Simulation summary

* aqueous cleavage of the Si-O bond of Si(CH2SiH3)(OH)2-OSiH3 (a cluster model of a low-k film or a silane's monolayer) by HF with H3O⁺, 3 further explicit waters, etchant at 1 mol/L, its parts already together, an alternative to the lowest path found, associative path: PBE0-D3(BJ)/SMD//B3LYP-D4 (remark: this method missed its lab check) Gibbs free energy barrier at 25 °C (largest rise from the reactants or any preceding minimum) 70.3 kJ/mol